Calculated properties

Formula, Symmetry, Method, Remark, Mixing energy relative to Ta2W3 and Ta2Nb3 in the I4/mmm structure [meV per atom]
Ta4Nb3W3, Amm2, PBEsol, doubtful, 10.74